1. Ir₅Nb (No. 65): DFT-r2SCAN unit-cell parameter a 3.883 Å, b 11.64 Å, lattice parameter c 3.891 Å, mass per unit volume 19.90 g/cm^3, mean nearest-neighbour distance 2.710 Å
2. InAl4As2P3 (R3m): DFT-r2SCAN unit-cell parameter a 3.988 Å, lattice parameter c 48.91 Å, mass per unit volume 3.442 g/cm^3, mean nearest-neighbour distance 2.410 Å
3. MgPt2Ga (I4/mmm): DFT-r2SCAN unit-cell parameter a 4.055 Å, lattice parameter c 7.264 Å, mass per unit volume 13.46 g/cm^3, mean nearest-neighbour distance 2.722 Å
4. B20 cobalt monosilicide, +3% uniaxial strain parallel to [111]: DFT-r2SCAN unit-cell parameter a 4.405 Å, mass per unit volume 6.770 g/cm^3, mean nearest-neighbour distance 2.296 Å, min. Co–1NN distance 2.287 Å, distance from Co to its farthest first-shell neighbor 2.770 Å, average transverse strain -0.776 % [observed: unstrained CoSi (B20, P213): density = 6.5 g/cm³; unstrained CoSi (P213): a = 4.433 Å (single crystal, X-ray diffraction)]